Calculated properties

| Crystal | Symmetry | Case | Method | Remark | Result |
|---|---|---|---|---|---|
| NaScSn | No. 129 | - | r2SCAN | - | B0 27 GPa |
| KBiTeO6 | No. 149 | - | r2SCAN | - | net magnetic moment μ 0.00 μB per atom |
| Mg12Ni23VO36 | No. 38 | - | r²SCAN+U | the magnetic order is undecided | highest magnetic moment on any atom 2.22 μ_B; magnetic polarization J 0.02 T; energetic preference for ferromagnetism over the lowest-lying alternative ordering -70 meV per magnetic atom |
| ordered IrTe1.5S0.5 | No. 186 | - | r²SCAN+rVV10 | - | atomic volume 22.9 Å³ per atom |
| NiPd2Te4 | No. 156 | - | vdW-DF-cx | - | formation energy per atom -0.29 eV atom⁻¹ |
| Hf3Ta2Si6S | No. 59 | - | r2SCAN | - | shear modulus G 99 GPa; elastic modulus (E) 247 GPa |
| Li6La2Al6Ti2O19 | No. 148 | - | r²SCAN+U | - | formation energy per atom -3.02 eV atom⁻¹ |
| Ac2MgHfTe6 | No. 14 | (102) surface | the study of adsorption in HSE06 (starting from r²SCAN+rVV10's structures) | - | CO adsorption energy (HSE06) -0.75 eV |